Simulation summary

Electrons in Cs3IO5 (space group Cmcm) was studied in r2SCAN+SOC, where its highest power factor normalised by the relaxation time at 300 K equals 3.1 ×10¹⁰ W/(m K² s), its highest power factor normalised by the relaxation time at 600 K equals 7.9 ×10¹⁰ W/(m K² s) and its highest power factor normalised by the relaxation time at 900 K equals 13 ×10¹⁰ W/(m K² s).